At the HSE06 on r2SCAN geometries level, an O atom (neighbours Zn at 2.05 Å (which has 4 O), Zn at 2.08 Å (4 O), In at 2.10 Å (5 O), In at 2.16 Å (4 O); 2.46 Å from the defect) at an O vacancy (charge +2; the missing O was bonded to 3 In and 1 Zn; nearest metals In at 2.5 Å, In at 2.6 Å, Zn at 2.7 Å, In at 2.9 Å and In at 3.4 Å) in amorphous mixed oxide of indium, gallium and zinc in the atomic proportions 3:1:1 (remark: such values missed their lab check; a learned potential made the glass) shows a quadrupole coupling C_Q of ¹⁷O of 2.82 MHz and a field-gradient asymmetry η of 0.58.
According to GGA-PBEsol, a kink in the [1-11]-oriented step on the (110) surface of cubic W (Im-3m) (unreconstructed, from the vicinal (13 11 -4) surface with kinks 9.1 Å apart and terraces 9.3 Å wide) (remark: not checked against measurements; depends on the convention for the step's length, here its perpendicular projection) has a kink formation energy (of one of its two sorts of kink) of 313 meV.